Simulation summary

Formula; Case; Functional; Remark; Ionization energy from the bulk VBM averaged over both surfaces [eV]
unsupported (111) nanosheet comprising 5 cationic layers of m-Hf0.5Zr0.5O2 (P21/c); alternating Hf/Zr layers, coverage of 3 HCl per 49 Å² surface cell on each side; one-shot HSE06 on r2SCAN+rVV10 orbitals and geometries; "this method missed its lab check; sensitive to the arrangement of H; the k-mesh can miss a band edge"; 9.79